Task: estimate the the study of adsorption in HSE06 (starting from r2SCAN+rVV10's structures) result for the (0001) face of BiGeTe3 (P-31m) (remark: at this coverage).
Answer: H adsorption energy (HSE06) 1.47 eV

Task: estimate the DFT (r2SCAN) result for the (10-11) surface of MoN (P63/mmc).
Answer: specific surface energy 2.14 J/m2

Task: estimate the r2SCAN+rVV10 result for Y3In5S12 (P21/m).
Answer: K_0 68 GPa

Task: estimate the hybrid DFT (HSE06) result for Y4HgSe2 (Cmcm).
Answer: theoretical electronic band gap 0.00 eV

Task: estimate the hybrid DFT (HSE06) result for BaCdPF (P4/nmm) (carriers: holes) (remark: or more).
Answer: HSE06 hole effective mass along the heaviest direction without SOC 50 mₑ

Task: estimate the DFT (r2SCAN) result for the neutral Zn vacancy in orthorhombic ZnSiN2 (Pna21) (Zn-rich).
Answer: formation enthalpy 5.21 eV

Task: estimate the DFT (PBEsol) result for the neutral Ti vacancy in Ti4Co4Ge7 (I4/mmm) (Ti-rich).
Answer: formation enthalpy 2.38 eV

Q: What does DFT (r2SCAN) give for NbCoSn (F-43m)?
A: The D_calc is 8.62 g/cc, the E_hull (compound itself excluded from the hull) is -157 meV/atom and the cohesion energy is 5.11 eV/atom.
Measurements on it find a density of 8.54 g/cm³ (MgAgAs type, X-ray density).